Simulation summary

crystal & space group & system & method & remark & result \\
\hline
AgZn2Ga & R3m & In substituting for Zn (site 1 of 2), 5.56% In & r²SCAN & - & density of electronic states g(E) within roughly 0.4 eV on either side of the Fermi level 0.266 states/eV per atom \\
In₄Ga₄N₇As & Pm, monoclinic & Cd at the Ga position (Cd_Ga) (site 2 of 4), Cd doping level: 25% & HSE06 & - & density of electronic states g(E) within roughly 0.4 eV on either side of the Fermi level 0.081 states/eV per atom \\
Fe3Ge & Pm-3m & Pb substituting for Ge, 1 in 8 & r²SCAN & - & density of electronic states g(E) within roughly 0.4 eV on either side of the Fermi level 0.464 states/eV per atom; near-EF spin polarization -11.69 %; net spin magnetic moment per cell 63.1 μ_B; largest on-site spin moment 2.772 μ_B \\
Ti₂PdSi₂ & P4/mbm, tetragonal & neutral Si-on-Pd antisite defect (Si_Pd), 30 atoms/cell & HSE06 & - & density of electronic states g(E) within roughly 0.4 eV on either side of the Fermi level 0.420 states/eV per atom \\
Co₅PdNi₆ & Cmmm, orthorhombic & - & r²SCAN & - & density of electronic states g(E) within roughly 0.4 eV on either side of the Fermi level 0.874 states/eV per atom; near-EF spin polarization -69.66 %; largest on-site spin moment 2.076 μ_B \\
Mn6IrCo & P-6m2 & - & r²SCAN+rVV10 & - & density of electronic states g(E) within roughly 0.4 eV on either side of the Fermi level 1.047 states/eV per atom \\
Y3Zr3TaN8 & R-3m & neutral Ta-on-Zr antisite, 30-atom cell & optB88-vdW & - & density of electronic states g(E) within roughly 0.4 eV on either side of the Fermi level 0.198 states/eV per atom \\
gamma-TiAl & - & Rh at the Ti position (Rh_Ti), Rh doping level: 6.25% & r²SCAN & - & density of electronic states g(E) within roughly 0.4 eV on either side of the Fermi level 0.802 states/eV per atom \\
In6Ga & C2/m & Si substituting for In (next to 2 Ga and 10 In), 1 in 24 & HSE06 & doubtful & density of electronic states g(E) within roughly 0.4 eV on either side of the Fermi level 0.381 states/eV per atom \\
Sr₂CaZn₉ & C2/m, monoclinic & - & r²SCAN+rVV10 & - & density of electronic states g(E) within roughly 0.4 eV on either side of the Fermi level 0.431 states/eV per atom \\
LaCu₁₀In & Pmmm, orthorhombic & neutral Cu-site vacancy (V_Cu) (site 1 of 5), 24 atoms/cell & HSE06 & - & density of electronic states g(E) within roughly 0.4 eV on either side of the Fermi level 0.324 states/eV per atom \\
Ba5Ag3 & Fmmm & neutral Ba interstitial, 32-atom cell & HSE06 & - & density of electronic states g(E) within roughly 0.4 eV on either side of the Fermi level 0.829 states/eV per atom \\